Simulation summary

Crystal; Symmetry; Method; Average volume per atom [Å³ per atom]
monoclinic SnY4Te4; C2/m, No. 12; r2SCAN+rVV10; 32.5